First-principles data

With r2SCAN, we obtain for BaPt4Au (space group P-6m2) a formation energy of -0.6 eV per atom.
Calculations on InTaO3 (space group No. 148) with r²SCAN+U yield a formation energy of -2.5 eV per atom.
Calculations on CrTeBr (space group No. 109) with r²SCAN+rVV10 yield a formation energy of -0.7 eV per atom.
With r²SCAN+rVV10, we obtain for Cs2Al5F17 (space group No. 71) a formation energy of -3.8 eV per atom.
With r²SCAN+rVV10, we obtain for LaOsBe12 (space group No. 226) a formation energy of 0.0 eV per atom.
Calculations on Li2MgGe (space group F-43m) with r2SCAN yield a formation energy of -0.4 eV per atom.
With r2SCAN, we obtain for Cs7(TeO3)2I3 (space group P-3) a formation energy of -1.7 eV per atom.
With r2SCAN, we obtain for ordered NiSb1.5As1.5 (space group No. 148) a formation energy of -0.1 eV per atom.
Calculations on Na3Au7Ga5 (space group No. 5) (spin polarization neglected) with r2SCAN yield a formation energy of -0.3 eV per atom.
With LDA, we obtain for LiNi3Si (space group No. 160) a formation energy of -0.4 eV per atom.
With r2SCAN, we obtain for NaBF4 (sodium tetrafluoroborate) (space group No. 82) a formation energy of -3.1 eV per atom. Measurements on NaBF4 (Cmcm) find a formation enthalpy of -1843.5 kJ/mol, or -3.1844 eV/atom (298 K).
With r²SCAN+rVV10, we obtain for CsRb2P (space group No. 63) a formation energy of -0.3 eV per atom.